We ran rVV10 on SnGe3TeSe3 (Pm) and found that its shortest distance from Te to its first shell of neighbours is 2.804 Å and its longest distance from Te to its first shell of neighbours is 2.868 Å.
When Ga8Te3Se3S2 (Cm) is calculated with PBE+D3(BJ), the shortest distance from Te to its first shell of neighbours is 2.632 Å and the longest distance from Te to its first shell of neighbours is 2.663 Å.